DFT results

crystal	space group	system	functional	remark	lattice thermal conductivity (T = 300 K, boundary mean free path Λ_b = 20 nm) [W/m-K]	lattice thermal conductivity (T = 300 K, boundary mean free path Λ_b = 100 nm) [W/m-K]	lattice thermal conductivity (T = 300 K, boundary mean free path Λ_b = 1000 nm) [W/m-K]
3C-SiC	F-43m	Hf on Si's site, neutral, 1e20 defects/cm³	HSE06 (partly with r²SCAN force constants) + T-matrix and Boltzmann transport	the same calculation in r2SCAN missed its lab check; from a small supercell, whose images affect the defect strongly	31.3	68.4	103